Computed values

PW6B95-D3(BJ)//ωB97X-D3(BJ) gives the gas-phase oxidative addition Ir(EtCp)(CO) + H2O → IrH(EtCp)(OH)(CO) (remark: the same calculation in ωB97M-V missed its lab check on activation energies; strong spin-orbit coupling is left out) a Δ‡H at 298 K (singlet PES, referenced to separated reactants) of -28.7 kJ mol⁻¹.
r2SCAN-D4//ωB97X-D3(BJ) gives the gas-phase protolysis Pt(MeCp)(CH3)F2 + HF → Pt(MeCp)F3 + CH4 (remark: the same calculation in ωB97M-V missed its lab check on activation energies) a Δ‡H at 298 K (singlet PES, referenced to separated reactants) of 120.6 kJ mol⁻¹.
r2SCAN-D4//ωB97X-D3(BJ) gives BCl₃ + (CH₃)₃CNH₂ → BCl₂NHC(CH₃)₃ + HCl (gas-phase protonolysis) (remark: the same calculation in ωB97M-V missed its lab check on activation energies) a Δ‡H at 298 K (singlet PES, referenced to separated reactants) of -7.2 kJ mol⁻¹.
ωB97M-V//ωB97X-D3(BJ) gives SiH(CH₃)(NH₂)₂ + NH₃ → SiH(NH₂)₃ + CH₄ (gas-phase protonolysis) (remark: this method missed its lab check on activation energies) a Δ‡H at 298 K (singlet PES, referenced to separated reactants) of 162.8 kJ mol⁻¹.
PW6B95-D3(BJ)//ωB97X-D3(BJ) predicts that CoCl₂ + SiH₂I₂ → CoClI + SiH₂ClI (gas-phase ligand exchange) (remark: not checked against measurements) has a Δ‡H at 298 K (quartet path, vs. separated reactants) of -7.3 kJ mol⁻¹.
r2SCAN-D4//ωB97X-D3(BJ) gives the gas-phase abstraction Ni(Me-amd)2 + CH3 → Ni(CH3NC(CH2)NCH3)(Me-amd) + CH4 (Me-amd: N,N'-dimethylacetamidinate) (remark: the same calculation in ωB97M-V missed its lab check on activation energies) an enthalpy of the doublet transition state relative to the separated reactants at 298 K of 20.0 kJ mol⁻¹.
PW6B95-D3(BJ)//ωB97X-D3(BJ) gives SiCl₄ + PH₃ → PH₂SiCl₃ + HCl (gas-phase protonolysis) (remark: the same calculation in ωB97M-V missed its lab check on activation energies) a Δ‡H at 298 K (singlet PES, referenced to separated reactants) of 168.5 kJ mol⁻¹.
CCSD(T)//ωB97X-D3(BJ) predicts that GeH₄ + CH₃C(O)OH → GeH₃OC(CH₃)(O) + H₂ (gas-phase protonolysis) (remark: the same calculation in ωB97M-V missed its lab check on activation energies; its basis overbinds saddles with such heavy atoms, so the barrier is probably too low) has a Δ‡H at 298 K (singlet PES, referenced to separated reactants) of 157.2 kJ mol⁻¹.
ωB97M-V//ωB97X-D3(BJ) (ωB97X-V for some structures) gives WH(O)F₃ + H₂ → WH₂(O)F₂ + HF (gas-phase protonolysis) (remark: this method missed its lab check on activation energies) a Δ‡H at 298 K (singlet PES, referenced to separated reactants) of 152.3 kJ mol⁻¹.
r2SCAN-D4//ωB97X-D3(BJ) (ωB97X-V for some structures) predicts that the gas-phase ligand exchange MoOCl4 + Al(N(CH3)2)3 → MoO(N(CH3)2)Cl3 + Al(N(CH3)2)2Cl (remark: not checked against measurements) has a Δ‡H at 298 K (singlet PES, referenced to separated reactants) of -99.2 kJ mol⁻¹.
CCSD(T)//ωB97X-D3(BJ) predicts that SiH(CH₃)₂(N(CH₃)₂) + H₂ → SiH₂(CH₃)(N(CH₃)₂) + CH₄ (gas phase) (remark: the same calculation in ωB97M-V missed its lab check on activation energies) has a Δ‡H at 298 K (singlet PES, referenced to separated reactants) of 276.3 kJ mol⁻¹.
PW6B95-D3(BJ)//ωB97X-D3(BJ) gives the gas-phase protolysis MoO2Br2 + PH3 → MoO2(PH2)Br + HBr (remark: the same calculation in ωB97M-V missed its lab check on activation energies) a Δ‡H at 298 K (singlet PES, referenced to separated reactants) of 114.9 kJ mol⁻¹.
ωB97M-V//ωB97X-D3(BJ) gives the gas-phase protolysis Nb((CH3)3CN)(N(CH3)2)3 + (CH3)2NNH2 → Nb(CH3N(CH3)NH)((CH3)3CN)(N(CH3)2)2 + HN(CH3)2 (remark: this method missed its lab check on activation energies) a Δ‡H at 298 K (singlet PES, referenced to separated reactants) of 14.7 kJ mol⁻¹.
ωB97M-V//ωB97X-D3(BJ) predicts that AlF₂I + HI → AlFI₂ + HF (gas-phase protonolysis) (remark: this method missed its lab check on activation energies; the saddle lies below the separated products) has a Δ‡H at 298 K (singlet PES, referenced to separated reactants) of 1.1 kJ mol⁻¹.
PW6B95-D3(BJ)//ωB97X-D3(BJ) gives Ti(CH₃)Cl₃ + H₂O₂ → Ti(OOH)Cl₃ + CH₄ (gas-phase protonolysis) (remark: the same calculation in ωB97M-V missed its lab check on activation energies) a Δ‡H at 298 K (singlet PES, referenced to separated reactants) of 26.4 kJ mol⁻¹.
PW6B95-D3(BJ)//ωB97X-D3(BJ) predicts that the gas-phase protolysis Cu(P(CH3)3)Cp + N2H4 → Cu(P(CH3)3)(NH2NH) + CpH (remark: the same calculation in ωB97M-V missed its lab check on activation energies; the saddle lies below the separated products) has a Δ‡H at 298 K (singlet PES, referenced to separated reactants) of 95.5 kJ mol⁻¹.